Q: What does r2SCAN give for tetragonal Ti3B in I4/mmm?
A: The net magnetic moment μ is 0.1 μB/atom.

Task: estimate the r2SCAN+U result for LaCuO3 in R-3c.
Answer: shear modulus μ 71 GPa and Young's modulus E 187 GPa